Calculated properties

Crystal & Space group & Method & Result \\
\hline
CsTh2(PO4)3 & C2/c & DFT-r2SCAN & electron effective mass for density of states calculations 20 m_e; electron effective density of states (Nc) at 300 K 2.3e+21 cm^-3; CB1–CB2 separation 0.00 eV; effective mass of a hole (m*_h) 4.4 m_e; effective hole mass for density of states calculations 5.4 m_e; N_V (300 K) 3.2e+20 cm^-3 \\
Cl₄CsTl₃ & #65 & r²SCAN+rVV10 & number of electrons in occupied 5p states per Cs atom 6.0; occupied Cs 5p band centre relative to the VBM -6.96 eV; number of electrons in occupied 6s states per Tl atom 1.9; occupied Tl 6s band centre relative to the VBM -3.40 eV; number of electrons in occupied 6p states per Tl atom 0.7; number of electrons in occupied 3p states per Cl atom 5.5 \\